Relaxed structures from a DFT study of In on Cd's site at the Te core of the 30° Shockley partial in CdTe (F-43m)

They can include metastable forms and reference structures, such as a clean host or a free molecule. Learned potentials proposed many of the starting structures, and made any amorphous part.

The defect in the dipole's cell (Cd287InTe288, charge +1), relaxed in r2SCAN:
576
Lattice="24.8616 -22.7179 1.0841 23.4425 22.7179 -1.3517 0 0 18.5481" pbc="T T T"
Cd 33.174 11.861 -0.668
Te 30.514 10.883 -0.553
Te 19.8 7.051 -0.485
Te 27.883 7.084 -0.456
Cd 30.539 8.057 -0.531
Te 22.47 10.839 -0.488
Cd 17.087 11.757 -0.55
Cd 25.147 11.794 -0.489
Te 17.12 14.617 -0.55
Te 25.165 14.634 -0.465
Cd 19.813 15.552 -0.472
Cd 27.841 15.6 -0.508
Cd 27.955 4.253 -0.359
Cd 22.48 7.996 -0.446
Te 19.876 18.404 -0.391
Te 27.883 18.436 -0.427
Cd 22.571 19.371 -0.374
Te 30.877 -0.509 -0.13
Cd 25.515 0.466 -0.137
Cd 33.486 0.516 -0.131
Cd 17.473 0.432 0.019
Te 20.366 -4.259 0.134
Cd 23.026 -3.315 0.065
Cd 31.102 -3.349 0.109
Te 36.62 -4.212 0.204
Te 17.772 -8.043 0.348
Cd 36.598 -7.097 0.324
Cd 15.074 -3.339 0.401
Cd 12.415 -7.139 0.61
Cd 39.329 -3.385 0.607
Te 9.728 -8.039 0.729
Te 12.421 -4.323 0.71
Cd 7.119 -3.314 0.843
Te 39.592 -0.507 0.908
Te 47.587 -0.502 0.852
Cd 44.94 0.467 0.915
Te 7.202 -0.474 0.964
In 12.712 0.312 1.146
Cd 4.566 0.507 1.087
Te 4.864 3.333 1.323
Cd 39.952 4.376 1.322
Cd 7.575 4.267 1.359
Te 7.65 7.109 1.445
Te 39.928 7.178 1.407
Te 13.029 3.168 1.495
Cd 37.233 0.758 1.566
Te 37.25 3.513 1.636
Cd 10.37 7.96 1.594
Cd 34.535 8.127 1.625
Te 34.53 10.937 1.641
Cd 13.063 11.784 1.643
Te 15.726 6.959 1.738
Cd 15.802 4.081 1.814
Te 31.898 7.114 1.784
Cd 18.406 7.94 1.826
Te 18.426 10.801 1.773
Te 26.499 10.86 1.827
Cd 21.108 11.757 1.829
Cd 29.168 11.825 1.771
Te 21.145 14.608 1.845
Te 29.175 14.655 1.803
Te 21.263 3.293 1.94
Cd 31.934 4.293 1.868
Te 23.854 7.074 1.875
Cd 26.524 8.025 1.86
Cd 23.828 15.571 1.857
Te 23.888 18.415 1.938
Cd 26.571 19.392 1.905
Te 29.309 3.291 1.966
Cd 23.931 4.237 1.971
Te 26.873 -0.492 2.19
Te 34.87 -0.503 2.2
Cd 21.514 0.466 2.179
Cd 29.521 0.467 2.173
Te 18.873 -0.492 2.294
Cd 24.395 -18.444 2.44
Te 24.384 -4.258 2.389
Te 32.495 -4.267 2.442
Cd 27.053 -3.325 2.376
Te 21.712 -19.423 2.513
Te 24.468 -15.609 2.527
Cd 27.153 -14.656 2.499
Te 27.174 -11.815 2.524
Cd 29.859 -10.883 2.539
Te 21.785 -8.03 2.549
Te 29.851 -8.035 2.495
Cd 24.457 -7.092 2.487
Cd 35.185 -3.372 2.486
Cd 19.02 -3.32 2.453
Cd 19.175 -14.621 2.621
Te 35.245 -11.888 2.631
Cd 21.823 -10.858 2.57
Cd 32.538 -7.128 2.55
Te 19.147 -11.803 2.667
Te 37.943 -8.061 2.656
Cd 16.432 -7.122 2.68
Te 16.393 -4.312 2.684
Cd 13.773 -10.865 2.849
Cd 40.64 -7.161 2.85
Te 13.759 -8.053 2.919
Te 40.696 -4.293 2.924
Cd 43.41 -3.37 3.013
Cd 11.099 -3.304 3.012
Cd 8.404 -7.092 3.063
Te 8.425 -4.269 3.147
Te 43.592 -0.521 3.223
Cd 8.631 0.454 3.225
Cd 40.982 0.513 3.234
Te 3.261 -0.483 3.398
Te 11.261 -0.507 3.374
Cd 0.612 0.479 3.45
Te 41.182 3.316 3.625
Te 8.929 3.281 3.657
Cd 38.588 8.114 3.739
Cd 11.688 4.027 3.898
Te 11.713 6.931 3.894
Te 35.901 7.213 3.935
Cd 35.854 4.418 3.968
Cd 14.381 7.936 4.045
Te 14.399 10.807 3.969
Cd 33.176 11.862 3.969
Te 19.807 7.052 4.149
Cd 30.54 8.057 4.106
Te 22.473 10.842 4.148
Te 30.516 10.882 4.084
Cd 17.083 11.752 4.085
Cd 25.149 11.797 4.147
Te 17.119 14.614 4.085
Cd 27.845 15.605 4.129
Te 17.203 3.222 4.169
Te 33.285 3.32 4.194
Cd 19.863 4.204 4.241
Te 27.884 7.085 4.18
Cd 22.485 7.998 4.188
Te 25.169 14.637 4.171
Cd 19.811 15.551 4.163
Te 19.876 18.402 4.245
Te 27.892 18.44 4.21
Te 25.303 3.296 4.3
Cd 27.956 4.255 4.277
Cd 22.572 19.368 4.265
Te 14.849 -0.555 4.373
Te 22.876 -0.485 4.505
Te 30.875 -0.508 4.507
Cd 25.526 0.468 4.499
Cd 33.485 0.516 4.506
Cd 17.44 0.371 4.622
Cd 28.399 -18.442 4.734
Te 28.423 -4.262 4.705
Cd 23.029 -3.315 4.705
Cd 31.101 -3.347 4.745
Te 25.707 -19.406 4.753
Cd 20.426 -18.436 4.84
Te 28.483 -15.6 4.814
Cd 31.176 -14.664 4.847
Cd 25.831 -10.872 4.842
Te 25.807 -8.034 4.809
Cd 28.485 -7.105 4.807
Te 20.372 -4.261 4.781
Te 36.619 -4.214 4.84
Te 20.469 -15.609 4.932
Cd 23.149 -14.65 4.851
Te 23.152 -11.816 4.885
Te 31.21 -11.815 4.859
Cd 33.911 -10.916 4.939
Te 33.914 -8.049 4.876
Cd 20.437 -7.086 4.872
Cd 17.806 -10.872 4.999
Te 17.777 -8.055 4.997
Cd 36.597 -7.099 4.958
Cd 15.041 -3.255 5.002
Te 15.123 -11.792 5.156
Cd 12.412 -7.094 5.249
Cd 39.328 -3.387 5.243
Te 12.398 -4.29 5.326
Te 9.734 -8.04 5.369
Cd 7.128 -3.297 5.487
Te 39.591 -0.507 5.546
Te 47.584 -0.504 5.493
Te 7.273 -0.462 5.566
Cd 44.938 0.467 5.553
Cd 4.63 0.496 5.706
Te 4.883 3.328 5.956
Cd 7.601 4.25 5.982
Cd 39.951 4.377 5.96
Te 39.927 7.178 6.045
Te 7.661 7.099 6.071
Cd 37.233 0.758 6.204
Te 13.12 3.176 6.235
Cd 10.387 7.943 6.2
Te 37.25 3.513 6.274
Cd 34.536 8.129 6.263
Te 34.531 10.94 6.28
Cd 13.064 11.785 6.275
Cd 15.79 4.161 6.442
Te 15.762 7.026 6.377
Te 31.898 7.116 6.422
Te 18.442 10.831 6.41
Cd 29.17 11.826 6.407
Te 29.175 14.655 6.44
Cd 31.934 4.295 6.505
Te 23.86 7.079 6.511
Cd 18.441 7.976 6.461
Cd 26.528 8.028 6.497
Te 26.501 10.863 6.463
Cd 21.125 11.775 6.465
Te 21.154 14.624 6.482
Cd 23.838 15.581 6.494
Cd 26.583 19.4 6.541
Cd 13.37 0.285 6.573
Te 21.272 3.3 6.576
Te 29.309 3.294 6.603
Cd 23.938 4.242 6.607
Te 23.899 18.423 6.575
Te 26.874 -0.489 6.832
Te 34.869 -0.502 6.837
Cd 21.536 0.475 6.811
Cd 29.522 0.469 6.812
Te 18.902 -0.492 6.9
Te 24.387 -4.256 7.03
Cd 27.055 -3.322 7.015
Te 21.711 -19.423 7.149
Cd 24.394 -18.445 7.077
Cd 27.151 -14.654 7.134
Te 29.85 -8.032 7.13
Cd 24.458 -7.091 7.126
Te 32.495 -4.265 7.077
Cd 35.185 -3.372 7.122
Cd 19.013 -3.317 7.097
Te 24.467 -15.609 7.163
Te 27.174 -11.813 7.159
Cd 21.824 -10.858 7.209
Cd 29.858 -10.88 7.171
Te 21.786 -8.03 7.19
Cd 32.538 -7.125 7.181
Cd 19.175 -14.622 7.262
Te 35.25 -11.899 7.256
Te 19.148 -11.805 7.312
Te 37.944 -8.06 7.29
Cd 16.422 -7.109 7.312
Te 16.376 -4.298 7.276
Cd 13.77 -10.853 7.485
Cd 40.641 -7.16 7.485
Te 13.752 -8.041 7.553
Te 40.696 -4.292 7.56
Cd 43.411 -3.37 7.649
Cd 11.082 -3.24 7.63
Cd 8.402 -7.089 7.697
Te 8.426 -4.271 7.786
Te 43.592 -0.52 7.861
Cd 8.673 0.482 7.85
Cd 40.981 0.513 7.871
Te 3.285 -0.475 8.016
Cd 0.632 0.478 8.077
Te 11.224 -0.521 8.165
Te 8.953 3.312 8.293
Te 41.183 3.316 8.262
Cd 38.588 8.121 8.376
Cd 11.715 4.101 8.507
Te 11.715 6.99 8.54
Cd 35.855 4.42 8.606
Te 35.901 7.216 8.573
Te 14.405 10.833 8.608
Cd 33.178 11.87 8.607
Cd 14.39 7.964 8.679
Cd 30.542 8.061 8.744
Te 30.519 10.887 8.721
Cd 17.091 11.768 8.723
Te 17.124 14.628 8.723
Te 17.223 3.271 8.795
Te 33.285 3.322 8.832
Te 19.825 7.071 8.788
Te 27.887 7.089 8.817
Cd 22.502 8.011 8.827
Te 22.483 10.854 8.786
Cd 25.16 11.807 8.785
Te 25.177 14.646 8.809
Cd 19.817 15.559 8.801
Cd 27.853 15.617 8.765
Te 27.905 18.452 8.849
Te 25.305 3.299 8.938
Cd 19.888 4.225 8.881
Cd 27.958 4.258 8.915
Te 19.882 18.41 8.882
Cd 22.578 19.374 8.9
Te 14.946 -0.544 9.041
Te 30.874 -0.507 9.147
Cd 25.526 0.471 9.141
Cd 33.485 0.517 9.144
Te 22.874 -0.479 9.15
Cd 17.546 0.449 9.214
Te 28.424 -4.261 9.344
Cd 23.028 -3.31 9.342
Te 25.712 -19.406 9.385
Cd 28.406 -18.444 9.358
Te 28.488 -15.601 9.444
Te 25.81 -8.033 9.447
Cd 28.487 -7.104 9.444
Te 20.37 -4.258 9.419
Cd 31.103 -3.346 9.382
Cd 20.427 -18.437 9.477
Cd 31.181 -14.664 9.465
Cd 23.151 -14.649 9.488
Te 23.155 -11.816 9.523
Te 31.212 -11.814 9.489
Cd 25.833 -10.872 9.479
Te 33.915 -8.044 9.506
Cd 20.436 -7.085 9.51
Te 36.62 -4.211 9.476
Te 20.471 -15.61 9.571
Cd 17.803 -10.86 9.636
Cd 33.911 -10.91 9.556
Te 17.771 -8.042 9.631
Cd 36.599 -7.096 9.593
Cd 15.027 -3.309 9.594
Te 15.121 -11.785 9.792
Cd 12.421 -7.082 9.892
Cd 39.329 -3.385 9.879
Te 9.74 -8.031 10.005
Te 12.384 -4.279 9.958
Cd 7.139 -3.267 10.112
Te 47.595 -0.499 10.123
Te 39.591 -0.506 10.182
Te 7.265 -0.432 10.198
Cd 44.947 0.466 10.186
Cd 4.619 0.499 10.345
Te 4.875 3.334 10.59
Cd 7.587 4.27 10.587
Cd 39.952 4.378 10.596
Te 7.653 7.118 10.704
Te 39.929 7.18 10.68
Cd 37.233 0.76 10.841
Cd 10.363 8.002 10.819
Te 13.114 3.211 10.871
Te 37.251 3.515 10.911
Cd 34.536 8.133 10.901
Te 34.533 10.944 10.917
Cd 13.069 11.8 10.914
Te 15.765 7.039 11.011
Te 18.445 10.839 11.047
Cd 29.176 11.836 11.044
Cd 15.79 4.175 11.069
Cd 31.934 4.297 11.143
Te 31.899 7.118 11.06
Cd 18.446 7.984 11.095
Cd 26.533 8.034 11.135
Te 26.507 10.869 11.102
Cd 21.129 11.78 11.102
Te 21.157 14.628 11.119
Te 29.183 14.667 11.077
Cd 23.841 15.584 11.13
Cd 13.411 0.343 11.188
Te 21.277 3.303 11.218
Te 29.309 3.294 11.242
Cd 23.943 4.245 11.247
Te 23.865 7.083 11.152
Te 23.901 18.426 11.213
Cd 26.584 19.403 11.175
Te 18.884 -0.477 11.546
Te 26.871 -0.488 11.474
Te 34.87 -0.502 11.474
Cd 21.528 0.475 11.457
Cd 29.52 0.469 11.451
Cd 24.398 -18.445 11.709
Te 24.386 -4.254 11.667
Te 32.497 -4.265 11.713
Cd 19.011 -3.306 11.727
Cd 27.055 -3.322 11.653
Te 21.714 -19.423 11.785
Te 24.472 -15.609 11.798
Cd 27.157 -14.656 11.765
Te 27.178 -11.814 11.795
Cd 21.826 -10.856 11.846
Cd 29.863 -10.881 11.804
Te 21.787 -8.028 11.827
Te 29.853 -8.033 11.766
Cd 24.459 -7.089 11.763
Cd 32.541 -7.127 11.816
Cd 35.187 -3.371 11.759
Cd 19.176 -14.618 11.898
Te 35.245 -11.854 11.891
Te 19.149 -11.8 11.946
Te 37.946 -8.047 11.929
Cd 16.426 -7.09 11.95
Te 16.368 -4.276 11.905
Cd 13.772 -10.849 12.123
Cd 40.645 -7.152 12.123
Te 13.758 -8.035 12.194
Te 40.698 -4.286 12.197
Cd 8.409 -7.071 12.326
Cd 43.413 -3.366 12.286
Cd 11.118 -3.273 12.305
Te 8.44 -4.247 12.417
Te 43.595 -0.517 12.494
Cd 40.983 0.514 12.505
Cd 8.564 0.551 12.513
Te 3.281 -0.472 12.657
Te 11.165 -0.472 12.705
Cd 0.628 0.48 12.716
Te 41.184 3.317 12.898
Te 8.934 3.356 12.92
Cd 38.59 8.117 13.011
Cd 11.688 4.2 13.103
Cd 35.855 4.42 13.242
Te 11.698 7.06 13.158
Te 35.902 7.216 13.209
Te 14.407 10.838 13.246
Cd 33.18 11.875 13.243
Cd 14.396 7.97 13.315
Te 17.219 3.282 13.425
Te 19.82 7.074 13.426
Cd 30.542 8.064 13.381
Te 22.482 10.854 13.424
Te 30.521 10.891 13.358
Cd 17.094 11.77 13.361
Cd 25.159 11.807 13.422
Te 17.124 14.629 13.361
Te 25.177 14.647 13.446
Cd 19.818 15.559 13.438
Cd 27.853 15.616 13.401
Te 33.285 3.321 13.468
Cd 19.891 4.231 13.52
Te 27.887 7.089 13.457
Cd 22.499 8.011 13.465
Te 19.879 18.41 13.519
Te 27.903 18.453 13.486
Cd 22.574 19.374 13.536
Te 25.304 3.298 13.578
Cd 27.957 4.258 13.553
Te 14.92 -0.519 13.668
Te 22.86 -0.479 13.797
Te 30.876 -0.509 13.783
Cd 25.515 0.47 13.781
Cd 33.486 0.517 13.781
Cd 17.527 0.474 13.867
Te 25.708 -19.404 14.023
Cd 28.399 -18.438 13.99
Te 28.426 -4.264 13.98
Cd 23.026 -3.31 13.978
Cd 31.104 -3.349 14.019
Cd 20.428 -18.437 14.112
Te 28.486 -15.597 14.083
Cd 23.154 -14.651 14.123
Cd 31.178 -14.658 14.104
Te 31.211 -11.809 14.129
Cd 25.837 -10.873 14.114
Te 25.812 -8.035 14.082
Te 33.915 -8.035 14.148
Cd 20.437 -7.081 14.146
Cd 28.49 -7.107 14.08
Te 20.365 -4.253 14.051
Te 36.621 -4.208 14.114
Te 20.473 -15.609 14.206
Te 23.157 -11.817 14.159
Cd 33.907 -10.9 14.205
Cd 36.6 -7.093 14.233
Cd 15.039 -3.279 14.235
Cd 17.805 -10.857 14.27
Te 17.772 -8.037 14.264
Te 15.126 -11.789 14.425
Cd 12.418 -7.086 14.526
Cd 39.331 -3.383 14.517
Te 9.738 -8.023 14.638
Te 12.401 -4.269 14.624
Cd 7.137 -3.278 14.745
Te 39.594 -0.505 14.819
Te 47.588 -0.499 14.758
Cd 44.941 0.468 14.823
Te 7.26 -0.437 14.863
Cd 4.606 0.5 14.988
Cd 12.663 0.39 15.094
Te 4.86 3.334 15.227
Cd 7.562 4.279 15.224
Cd 39.953 4.377 15.233
Te 7.647 7.122 15.347
Te 39.93 7.179 15.317
Te 13.032 3.23 15.439
Cd 37.234 0.759 15.477
Te 37.252 3.514 15.547
Cd 10.357 8.001 15.474
Cd 34.536 8.131 15.536
Te 15.742 6.994 15.645
Te 34.532 10.943 15.551
Cd 13.068 11.795 15.556
Cd 15.755 4.116 15.696
Te 31.899 7.117 15.696
Cd 18.421 7.96 15.733
Te 18.434 10.819 15.685
Te 26.503 10.865 15.739
Cd 21.117 11.767 15.739
Cd 29.172 11.832 15.681
Te 29.181 14.665 15.714
Cd 31.934 4.296 15.779
Te 23.857 7.076 15.79
Cd 26.526 8.029 15.773
Te 21.151 14.618 15.757
Cd 23.833 15.577 15.767
Te 23.892 18.42 15.849
Cd 26.575 19.399 15.811
Te 21.266 3.293 15.856
Te 29.309 3.292 15.878
Cd 23.933 4.237 15.885
Te 26.872 -0.492 16.106
Te 34.871 -0.502 16.111
Cd 21.489 0.462 16.099
Cd 29.521 0.467 16.086
Te 18.836 -0.478 16.205
Cd 24.397 -18.444 16.348
Te 24.385 -4.258 16.3
Cd 27.055 -3.326 16.288
Te 21.713 -19.422 16.423
Te 24.471 -15.609 16.437
Cd 27.155 -14.655 16.405
Te 27.178 -11.814 16.434
Cd 29.863 -10.883 16.447
Te 29.853 -8.034 16.406
Cd 24.46 -7.092 16.398
Te 32.497 -4.266 16.353
Cd 35.186 -3.371 16.397
Cd 19.007 -3.31 16.362
Cd 19.177 -14.62 16.532
Te 35.242 -11.854 16.537
Cd 21.826 -10.858 16.48
Te 21.787 -8.029 16.46
Cd 32.54 -7.127 16.46
Te 16.362 -4.272 16.549
Te 19.149 -11.802 16.579
Te 37.945 -8.051 16.568
Cd 16.429 -7.087 16.584
Cd 13.775 -10.859 16.755
Te 13.763 -8.045 16.819
Cd 40.643 -7.155 16.762
Te 40.697 -4.288 16.835
Cd 43.412 -3.368 16.924
Cd 8.409 -7.078 16.966
Cd 11.124 -3.312 16.984
Te 8.437 -4.249 17.055
Te 43.594 -0.518 17.133
Cd 40.983 0.513 17.145
Cd 8.507 0.534 17.216
Te 3.267 -0.476 17.295
Te 11.148 -0.462 17.316
Cd 0.615 0.48 17.353
Te 41.183 3.317 17.536
Te 8.889 3.34 17.563
Cd 38.59 8.115 17.648
Cd 11.63 4.168 17.708
Te 11.691 7.025 17.804
Te 35.902 7.214 17.845
Cd 35.855 4.419 17.878
Te 14.402 10.815 17.884
Cd 14.391 7.945 17.951
Te 17.191 3.236 18.054
Te 33.285 3.32 18.105
Te 14.895 -0.629 18.243
Te 25.302 3.294 18.214
Cd 19.865 4.206 18.154
Te 22.862 -0.485 18.42
Cd 28.398 -18.438 18.637
Te 28.424 -4.264 18.616
Te 25.706 -19.405 18.663
Te 28.484 -15.598 18.724
Te 25.81 -8.035 18.719
Cd 28.488 -7.107 18.718
Cd 20.427 -18.437 18.75
Te 20.471 -15.609 18.843
Cd 23.152 -14.65 18.761
Cd 31.176 -14.663 18.755
Te 23.155 -11.817 18.796
Te 31.21 -11.814 18.772
Cd 25.834 -10.874 18.752
Te 33.914 -8.044 18.79
Cd 20.436 -7.086 18.781
Cd 17.804 -10.862 18.903
Cd 33.908 -10.911 18.856
Te 15.123 -11.79 19.063
